First-principles data

Within GGA-PBEsol, VNbO4 in Cmmm is found to have a density of 5.323 g/cm³, a mean distance to the nearest neighbour of 1.979 Å, a lattice constant a of 6.571 Å, a lattice constant b of 6.661 Å, a lattice constant c of 2.963 Å and a mean distance from the V site to its 6 nearest neighbours of 1.977 Å.

orthorhombic InGa₂N₃ in No. 44 was studied in GGA-PBE, where its density equals 6.259 g/cm³, its mean distance to the nearest neighbour equals 2.001 Å, its lattice constant a equals 3.321 Å, its lattice constant b equals 10.01 Å, its lattice constant c equals 4.730 Å and its mean distance from the Ga site to its 3 nearest neighbours equals 1.979 Å.

Within GGA-PBE, HfZrSi2O8 in P1 is found to have a density of 2.672 g/cm³, a mean distance to the nearest neighbour of 1.708 Å, a lattice constant a of 5.857 Å, a lattice constant b of 5.858 Å, a lattice constant c of 9.494 Å and a mean distance from the Hf site to its 4 nearest neighbours of 1.941 Å.

Within PBE+D3(BJ), AlB3P4 in Imm2 is found to have a density of 2.261 g/cm³, a mean distance to the nearest neighbour of 1.910 Å, a lattice constant a of 3.337 Å, a lattice constant b of 13.51 Å, a lattice constant c of 5.975 Å and a mean distance from the P site to its first shell of neighbours of 1.911 Å.